{"compound": "Pb₂Zn₃P₂O₁₄Te₂", "space_group": "P2₁/c", "method": "HSE06", "calculated direct gap Eg^dir [eV]": 4.41, "calculated fundamental gap including spin–orbit effects [eV]": 4.07, "calculated direct gap Eg,dir with spin-orbit coupling included [eV]": 4.24}
{"compound": "Hg2BeTe3", "space_group": "Cmc21", "method": "HSE06", "calculated direct gap Eg^dir [eV]": 1.22, "calculated fundamental gap including spin–orbit effects [eV]": 0.93, "calculated direct gap Eg,dir with spin-orbit coupling included [eV]": 0.93}
{"compound": "DySrCsCl₆", "space_group": "P312", "method": "HSE06", "remark": "4f levels left out", "calculated direct gap Eg^dir [eV]": 7.02}
{"compound": "BiLiSeS", "space_group": "R3m", "method": "HSE06", "calculated direct gap Eg^dir [eV]": 1.81, "calculated fundamental gap including spin–orbit effects [eV]": 1.04, "calculated direct gap Eg,dir with spin-orbit coupling included [eV]": 1.06}
{"compound": "CrBe₂KF₈", "space_group": "R-3", "method": "r2SCAN+U", "calculated direct gap Eg^dir [eV]": 4.25}
{"compound": "KIF", "space_group": "I4/mmm", "method": "HSE06", "calculated direct gap Eg^dir [eV]": 2.27, "calculated fundamental gap including spin–orbit effects [eV]": 1.93, "calculated direct gap Eg,dir with spin-orbit coupling included [eV]": 1.93}
{"compound": "Ge₃H", "space_group": "R-3m", "method": "HSE06", "calculated direct gap Eg^dir [eV]": 0.82, "calculated fundamental gap including spin–orbit effects [eV]": 0.72}
{"compound": "AlIn₂LaSe₆", "space_group": "C2/c", "method": "HSE06", "calculated direct gap Eg^dir [eV]": 2.20, "calculated fundamental gap including spin–orbit effects [eV]": 2.10}